First-principles data

Ho on 6H-SiC(000-1)
functional: r2SCAN
specific interfacial energy: 0.70 J/m^2

P42/mnm TaO2(100) on P63/mmc Hf(0001)
functional: r2SCAN+rVV10
ideal work of separation: 3.32 J/m^2
shortest film–substrate distance: 1.97 angstrom
Φ(TaO2) − Φ(Hf): 0.24 eV